First-principles data

the exchange reaction TaH2I3(g) + AlH3(g) → TaH3I2(g) + AlH2I(g) was studied in ωB97X-D3(BJ), where its Ta–I interatomic distance for the bond that reacts in the first reactant equals 2.60 Å, its first-reactant Mayer bond order for the Ta–I bond that undergoes reaction equals 1.28, its Hirshfeld charge q_Ta in reactant 1 equals 0.38 e, its r(Al-H) for the reacting bond of reactant 2 equals 1.59 Å, its Mayer bond order of the reacting Al-H bond in the second reactant equals 0.95 and its Hirshfeld partial charge on the Al atom of the second reactant equals 0.49 e.
the protonolysis reaction TaI5(g) + HBr(g) → TaBrI4(g) + HI(g) was studied in ωB97X-D3(BJ), where its Ta–I interatomic distance for the bond that reacts in the first reactant equals 2.61 Å, its first-reactant Mayer bond order for the Ta–I bond that undergoes reaction equals 1.26, its Hirshfeld charge q_Ta in reactant 1 equals 0.34 e, its r(H-Br) for the reacting bond of reactant 2 equals 1.42 Å and its Mayer bond order of the reacting H-Br bond in the second reactant equals 0.99.